Computed values

crystal & symmetry & system & method & result & lab value \\
\hline
Cr$_2$Ir & Fd$\bar{3}$m, cubic & biaxially strained by +1% in the (001) plane & r2SCAN & theoretical density 13.35 g/cc; mean nearest-neighbor separation 2.475 Å; d$_{min}$(Ir–first shell) 2.734 Å; longest Ir bond length in the first coordination shell 2.882 Å; lattice strain Δd/d$_0$ of the (001) planes -0.888 % & - \\
Be2Mg3Se2Te3 & R3m & - & r2SCAN & theoretical density 3.975 g/cc; mean nearest-neighbor separation 2.511 Å; a-axis lattice constant 4.175 Å; c lattice constant 52.44 Å; average distance from the Mg site to its 4 nearest neighbors 2.650 Å & - \\
Ti3Co13 & P-6m2 & - & PBEsol & theoretical density 8.574 g/cc; mean nearest-neighbor separation 2.423 Å; a-axis lattice constant 4.992 Å; c lattice constant 8.165 Å; average distance from the Co site to its 12 nearest neighbors 2.493 Å & - \\
PbCrF$_4$ & C2/m, monoclinic & - & r2SCAN & theoretical density 5.965 g/cc; mean nearest-neighbor separation 2.062 Å; a-axis lattice constant 5.958 Å; unit cell dimension b 5.813 Å; c lattice constant 5.500 Å; cell angle beta (conventional cell) 101.5 degrees & - \\
Ca2FeRu3Si2P2 & Ima2 & - & r2SCAN & theoretical density 5.807 g/cc; mean nearest-neighbor separation 2.447 Å; a-axis lattice constant 5.751 Å; unit cell dimension b 11.46 Å; c lattice constant 9.668 Å & - \\
Zn$_7$Al & Fm$\bar{3}$m, cubic & - & r2SCAN & theoretical density 6.892 g/cc; mean nearest-neighbor separation 2.743 Å; a-axis lattice constant 7.759 Å; average distance from the Zn site to its 12 nearest neighbors 2.743 Å & - \\
SnVS$_3$Se & Pm, monoclinic & - & r²SCAN+rVV10 & theoretical density 4.443 g/cc; mean nearest-neighbor separation 2.451 Å; a-axis lattice constant 5.804 Å; unit cell dimension b 3.502 Å; c lattice constant 6.341 Å; cell angle beta (conventional cell) 90.21 degrees & - \\
U$_2$Nb & P6/mmm, hexagonal & - & r2SCAN & theoretical density 16.56 g/cc; mean nearest-neighbor separation 2.801 Å; a-axis lattice constant 4.821 Å; c lattice constant 2.836 Å; average distance from the Nb site to its 14 nearest neighbors 3.082 Å & - \\
InGa$_6$As$_5$P$_2$ & Imm2, orthorhombic & - & r2SCAN & theoretical density 5.040 g/cc; mean nearest-neighbor separation 2.442 Å; a-axis lattice constant 4.004 Å; unit cell dimension b 4.011 Å; c lattice constant 39.79 Å; average distance from the P site to its 4 nearest neighbors 2.431 Å & - \\
NiNbGe$_2$ & P4/nmm, tetragonal & collinear AFM, moments changing sign from one (100) plane to the next & PBEsol & theoretical density 8.466 g/cc; mean nearest-neighbor separation 2.507 Å & - \\
RuCo$_3$Ni$_4$Ge$_4$ & P3m1, trigonal & - & r2SCAN & theoretical density 9.355 g/cc; mean nearest-neighbor separation 2.406 Å; a-axis lattice constant 4.037 Å; c lattice constant 10.10 Å; average distance from the Ru site to its 11 nearest neighbors 2.581 Å & - \\
Pd$_3$Cu$_4$ & Immm, orthorhombic & - & PBEsol & theoretical density 10.62 g/cc; mean nearest-neighbor separation 2.577 Å; a-axis lattice constant 2.743 Å; unit cell dimension b 3.459 Å; c lattice constant 18.89 Å; average distance from the Cu site to its 12 nearest neighbors 2.628 Å & - \\
ZrSeTe & C2/m, monoclinic & - & r²SCAN+D3(BJ) & theoretical density 5.793 g/cc; mean nearest-neighbor separation 2.754 Å; a-axis lattice constant 14.47 Å; unit cell dimension b 3.890 Å; c lattice constant 6.728 Å; cell angle beta (conventional cell) 115.7 degrees & - \\
CaZrN2 & Imma & - & r2SCAN & theoretical density 5.044 g/cc; mean nearest-neighbor separation 2.295 Å; a-axis lattice constant 6.616 Å; unit cell dimension b 9.470 Å; c lattice constant 6.697 Å & - \\
Cu$_6$In$_2$SnSb & Pmm2, orthorhombic & - & r2SCAN & theoretical density 8.260 g/cc; mean nearest-neighbor separation 2.550 Å; a-axis lattice constant 4.341 Å; unit cell dimension b 5.245 Å; c lattice constant 7.517 Å; average distance from the Cu site to its 11 nearest neighbors 2.767 Å & - \\
Ti$_4$CoAu$_3$ & P4/mmm, tetragonal & - & r2SCAN & theoretical density 10.86 g/cc; mean nearest-neighbor separation 2.744 Å; a-axis lattice constant 2.972 Å; c lattice constant 14.57 Å; average distance from the Co site to its 8 nearest neighbors 2.581 Å & - \\
Rb$_2$TlLuCl$_6$ & P4/mmm, tetragonal & - & r2SCAN & theoretical density 3.557 g/cc; mean nearest-neighbor separation 2.838 Å; a-axis lattice constant 5.576 Å; c lattice constant 11.46 Å; average distance from the Lu site to its 2 nearest neighbors 2.499 Å & - \\
CdSe & Cmcm, orthorhombic & - & r²SCAN+rVV10 & theoretical density 6.419 g/cc; mean nearest-neighbor separation 2.758 Å; a-axis lattice constant 3.884 Å; unit cell dimension b 12.94 Å; c lattice constant 3.940 Å; average distance from the Cd site to its 5 nearest neighbors 2.788 Å & CdSe (hexagonal, P63mc): density 5.68 g/cm³ (single crystal, 293 K) \\
Mn2CrSe6 & C2/m & - & rev-vdW-DF2 & theoretical density 5.870 g/cc; mean nearest-neighbor separation 2.463 Å; a-axis lattice constant 12.79 Å; unit cell dimension b 3.505 Å; c lattice constant 8.275 Å; cell angle beta (conventional cell) 104.2 degrees & - \\
Ba4AsCl5 & Immm & - & PBEsol & theoretical density 3.799 g/cc; mean nearest-neighbor separation 3.091 Å; a-axis lattice constant 4.750 Å; unit cell dimension b 8.515 Å; c lattice constant 17.33 Å; mean first-shell distance at the Cl site 3.246 Å & - \\
IrNi$_2$Cu$_2$ & Imm2, orthorhombic & - & r2SCAN & theoretical density 12.26 g/cc; mean nearest-neighbor separation 2.478 Å; a-axis lattice constant 2.595 Å; unit cell dimension b 3.594 Å; c lattice constant 12.69 Å; average distance from the Ir site to its 12 nearest neighbors 2.579 Å & - \\
Ge$_4$S$_2$SeTe & R3m, rhombohedral & - & r2SCAN & theoretical density 4.977 g/cc; mean nearest-neighbor separation 2.618 Å; a-axis lattice constant 3.911 Å; c lattice constant 42.40 Å; average distance from the Ge site to its 6 nearest neighbors 2.891 Å & - \\
Nb2GaAl3 & R-3m & - & r2SCAN & theoretical density 5.970 g/cc; mean nearest-neighbor separation 2.680 Å; a-axis lattice constant 5.130 Å; c lattice constant 12.32 Å; average distance from the Nb site to its 16 nearest neighbors 3.022 Å & - \\
LaWO$_4$ & I4$_1$/a, tetragonal & - & r2SCAN & theoretical density 7.482 g/cc; mean nearest-neighbor separation 1.956 Å; a-axis lattice constant 5.449 Å; c lattice constant 11.56 Å; average distance from the W site to its 4 nearest neighbors 1.855 Å & - \\